{"compound": "magnesium zinc tin oxide (MgZnSnO4)", "space_group": "Cm, #8", "method": "r2SCAN0", "optical absorption threshold at 10 per micron [eV]": 5.646, "reflectance R at λ = 589 nm [%]": 7.098, "refractive index at 589 nm": 1.726, "Im(ñ) at 589 nm": 0.000, "refractive index at 193 nm": 1.944, "Im(ñ) at 193 nm": 0.245}
{"compound": "V3Pd2Pt intermetallic", "space_group": "P4/mmm, #123", "system": "+1.6% strain applied along the [110] axis", "method": "mBEEF", "cell volume per atom [Å³/atom]": 13.7}
{"compound": "copper zinc tin selenide (Cu2ZnSnSe4)", "space_group": "I-42m, #121", "method": "SevenNet-0 (machine-learned potential)", "formation energy from the elements [eV/atom]": -0.41, "measured": "Cu2ZnSnSe4 (I-4): formation enthalpy = -391.91 kJ/mol, or -0.50773 eV/atom (298 K, calorimetry from elements)"}
{"compound": "TiRuAl", "space_group": "Amm2", "method": "DFT (r2SCAN)", "cell volume per atom [Å³/atom]": 15.3}